We ran DFT (PBE) on an Au substitutional on Hg in ordered Hg0.5Zn0.5Se (R3m, rhombohedral) (substituted fraction x = 1/7) (remark: doubtful) and found that its net magnetic moment of the simulation cell (spin only) is 0.255 μ_B and its largest atomic spin magnetic moment is 0.051 μ_B.